crystal  system  functional  remark  result
fcc Cu(111) / bcc Mo(110) junction  lowest-energy of 3 small configurations, bottom to top, 10:8 surface-cell matching, strain up to 0.9%, close-packed rows rotated 6° between crystals, ~50% of atoms randomly swapped between the two interface planes  r2SCAN  the mixing is imposed, and needn't be stable  shortest Cu–Mo distance across the interface between the lower Cu and upper Mo slabs 2.47 Å
Cu at the Σ17 (530)[001] symmetric tilt grain boundary in bcc Mo  substituting for Mo, 3.46 solute atoms per nm²  r2SCAN  -  min. Cu-Mo interatomic distance, d_min 2.43 Å; QTAIM (Bader) atomic charge of the Cu solute -0.57 e; expansion normal to the boundary relative to the clean boundary -0.16 Å